[r²SCAN] hexagonal LaAgO₂ in P6₃/mmc, #194: V/N = 16.0 Å³ per atom